When Co2PdRuSi8 (space group P4/mmm) is calculated with SCAN (remark: doubtful: it includes the strain energy of another functional's geometry), the ΔHf is -0.35 eV/atom.
We ran r²SCAN on PbTiO3 (space group Amm2) and found that its ΔHf is -2.58 eV/atom. When PbTiO3 (tetragonal, P4mm) is measured, the formation enthalpy is -1145.2 kJ/mol (298 K).
We ran WC on Al2GeSiO7 (space group Cm) and found that its ΔHf is -2.70 eV/atom.
When AsPSnZn (space group I212121) is calculated with PBE+D3(BJ) (remark: doubtful: it includes the strain energy of another functional's geometry), the ΔHf is -0.15 eV/atom.